SrPd₂Si₂ (P4/nmm) by r2SCAN => density of states within about 0.2 eV of the Fermi energy 0.429 states/eV per atom
BaO₄ (P2/m) by r2SCAN-L => density of states within about 0.2 eV of the Fermi energy 0.731 states/eV per atom